Simulation summary

crystal, system, functional, remark, initial-state O 1s core-level binding energy shift relative to the O average in the defect-free film [eV], change in the atom's initial-state O 1s binding energy on introducing the defect [eV]
a-InGaZnO4 obtained at a quenching rate of 3 K ps⁻¹, "O atom (bonded to 3 In and 1 Ga; 3.40 Å from the defect) at an O vacancy holding one H (charge -1; as H on metal; the missing O was bonded to 3 In; nearest metals In at 1.9 Å, In at 1.9 Å, In at 2.0 Å, Zn at 2.9 Å and Ga at 3.5 Å)", r²SCAN, "not checked against measurements; a learned potential made the glass; metals trap two of the electrons, and in HSE06 such forms are almost never as stable as charge +1; includes a lasting rearrangement of the glass; without the cell's charged background, about 0.2 eV higher per unit of positive charge; with the core hole its sign may differ", 0.88, 0.03